DFT results

Formula; System; Theory; Remark; ¹⁷O NMR quadrupolar coupling parameter C_Q [MHz]
amorphous InGaZnO4 (a-InGaZnO4); "O atom (bonded to 3 In and 1 Zn; 2.61 Å from the defect) at an O vacancy holding two H (charge +2; as one H on metal and a hydroxyl; the missing O was bonded to 3 In and 1 Zn; nearest metals Zn at 1.7 Å, In at 2.2 Å, In at 2.3 Å, In at 2.5 Å and Zn at 3.0 Å)"; HSE06 on r2SCAN geometries; "such values missed their lab check; a learned potential made the glass"; 1.52